[HSE06] a C vacancy near the interface of SiO2 on 4H-SiC(11-20), 6.8 Å into the 4H-SiC from interface 2, at a site bonded to 4 Si (remark: one site in one model; a metastable level; this method missed its lab check): transition level above valence band of 4H-SiC (0/-1) = 2.81 eV, transition level below conduction band of 4H-SiC (0/-1) = 0.33 eV, transition level above valence band of amorphous SiO2 (0/-1) = 4.94 eV, transition level below conduction band of amorphous SiO2 (0/-1) = 2.53 eV, transition level above valence band of 4H-SiC (-1/-2) = 2.72 eV, transition level below conduction band of 4H-SiC (-1/-2) = 0.41 eV